{"formula": "tetragonal FeMnV2", "sg": "P4/mmm", "xc": "DFT-r2SCAN", "R(450 nm) [%]": 49, "R(550 nm) [%]": 50, "R(633 nm) [%]": 47, "R(650 nm) [%]": 48}
{"formula": "BaAu4SnSb2", "sg": "P4/mmm", "xc": "r2SCAN+rVV10", "R(450 nm) [%]": 60, "R(550 nm) [%]": 60, "R(633 nm) [%]": 60, "R(650 nm) [%]": 59}